| crystal | system | functional | remark | result |
|---|---|---|---|---|
| bare Cu(111) surface | reaction HfCp2Me2 → Hf(C5H5)2Me* + Me* (HfCp2Me2 = bis(cyclopentadienyl)dimethylhafnium) at a full inhibitor layer of butanethiol (bound by BuSH → C4H9S* + ½ H2; 6.1 per nm²), surface cell area 1.48 nm² | rev-vdW-DF2//r2SCAN+rVV10 | not checked against measurements; a product has no bond to the surface, and might desorb; a surface atom is drawn up, over an unknown barrier | ΔE_rxn (separated reactants → adsorbed products) 1.85 eV |
| amorphous HfO₂ with 6.7 OH per 100 Å² of surface | reaction O-[C4H12NSi]* + HfI4 → O-HfI3* + [C4H12NSi]I at a full inhibitor layer of bis(dimethylamino)dimethylsilane (bound by SiMe2(NMe2)2 + H* → SiC4H12N* + C2H7N; 1.7 per nm²), less one molecule per cell,, 1.19 nm² surface unit cell, gas-phase pressure of 10 Pa | transition-state theory on rev-vdW-DF2//r2SCAN+rVV10 | not checked against measurements; one patch of a glass that a learned potential made; with estimated vibrations | log10 of the net rate per site in s⁻¹ at 150 °C, ignoring competing reactions -5.8; log10 of the net rate per site in s⁻¹ at 250 °C, ignoring competing reactions -5.1; log10 of the net rate per site in s⁻¹ at 350 °C, ignoring competing reactions -4.6 |
| TiN(100) (clean surface) | reaction [C6H6N]* + ZrCl4 → Cl* + [C6H6N]ZrCl3 at a full inhibitor layer of aniline (bound by aniline → C6H6N* + ½ H2; 4.5 per nm²), 1.78 nm² surface unit cell, gas-phase pressure of 10 Pa | transition-state theory on rev-vdW-DF2//r2SCAN+rVV10 | not checked against measurements; from a constrained structure, not a true saddle; in the adsorbed product the ligand only bridges to the surface; the constraint may raise the top; with estimated vibrations | log10 of the rate constant of the reverse reaction in s⁻¹ at 250 °C 7.5 |
| amorphous SiO2 with 4.1 OH per nm² | trihydrido(trimethylamine)aluminium adsorbed, 1.45 nm² cell | transition-state theory on HSE06-D3(BJ)//r2SCAN+rVV10 | not checked against measurements; one patch of a glass that a learned potential made; the slab has a lower form | Arrhenius Ea for molecular desorption at 250 °C 1.16 eV; 150 °C rate constant for desorption as the intact molecule, as log10(k/s⁻¹) 3.0; 250 °C rate constant for desorption as the intact molecule, as log10(k/s⁻¹) 5.7; 350 °C rate constant for desorption as the intact molecule, as log10(k/s⁻¹) 7.4; 450 °C rate constant for desorption as the intact molecule, as log10(k/s⁻¹) 8.7 |
| bare W(110) surface | MoCl5 adsorbed on a full inhibitor layer of octylphosphonic acid (bound by OctPO3H2 → PC8H18O3* + ½ H2; 5.4 per nm²), less one molecule per cell,, 1.48 nm² surface unit cell, gas-phase pressure of 10 Pa | transition-state theory on rev-vdW-DF2//r2SCAN+rVV10 | not checked against measurements; the adsorbed precursor is ionized, so this holds only at about one per cell; the reference layer relaxed to a lower form; with estimated vibrations | log₁₀ of the equilibrium fractional surface coverage of the undissociated molecule at 400 °C, reactions excluded -3.8 |
| bare Ru(0001) | reaction [C11H26NSi]* + Hf(NMe2)4 → NMe2* + [C11H26NSi]Hf(NMe2)3* (Hf(NMe2)4 = tetrakis(dimethylamido)hafnium) at a full inhibitor layer of (dimethylamino)dimethyl(octyl)silane (bound by SiMe2(nOct)(NMe2) → SiC12H28N* + ½ H2; 1.9 per nm²), less one molecule per cell,, 1.57 nm² cell, gas at 10 Pa | transition-state theory on r2SCAN+rVV10 | not checked against measurements; from a constrained structure, not a true saddle; the reference layer relaxed to a lower form; with estimated vibrations | log10 of the first-order pre-exponential factor for reaction of the adsorbed species in s⁻¹ at 250 °C 8.6; log10 of the first-order rate constant for reaction of the adsorbed species, in s⁻¹, at 250 °C -15.6 |